When Rh_Mg in rock-salt MgO (charge state +1) is calculated with r2SCAN (remark: such values missed their lab check, which had only other elements; the frozen core may make Mg's shifts 10 to 20% too large), the initial-state Mg 2p BE shift vs. the perfect crystal (avg. of 9 atoms, 3.0 Å from defect center) is 0.43 eV and the initial-state Mg 2p BE shift vs. the perfect crystal (avg. of 2 atoms, 4.2 Å from defect center) is 0.44 eV.